Computed values

Compound; Symmetry; Case; Method; Result
rock-salt HfN; Fm-3m; -; GGA-PBE; DOS near E_F (about ±0.2 eV) 0.310 states/eV per atom
Fe5Co2PtNi2; P4/mmm; under 6 GPa; GGA-PBE; "DOS near E_F (about ±0.2 eV) 1.128 states/eV per atom; electron spin polarization in an energy window around E_F -73.32 %; maximum site-projected spin moment 2.816 μ_B"